Calculated properties

Crystal  Space group  Case  Method  Result  measured
Ti₂AlSe₄ (titanium aluminum selenide)  Fd-3m  9 GPa  SCAN  calculated energy band gap 0.0 eV  -
MnB₂ (manganese boride)  P6/mmm  +2.25% (0001) biaxial strain  DFT (PBEsol)  total magnetic moment per atom 0.0 μB/atom  unstrained MnB2 (AlB2 type, P6/mmm): saturation moment per atom = 0.0833 μB (bulk magnetic measurements)